Compound  Space group  Functional  Remark  Result  experimental value
B2NP  #26  PBEsol on HSE06 bands+SOC  doubtful  hole mobility at 300 K averaged over x, y and z 887.0 cm2/V·s  -
AlInSb2  #160  PBEsol on HSE06 bands+SOC  doubtful  hole mobility at 300 K averaged over x, y and z 869.0 cm2/V·s; hole mobility perpendicular to the c axis at 300 K 1161 cm2/V·s; hole mobility parallel to c at T = 300 K 285.1 cm2/V·s  In0.5Al0.5Sb (alloy, F-43m): hole mobility 80 cm²/(V s) (298 K, p-type)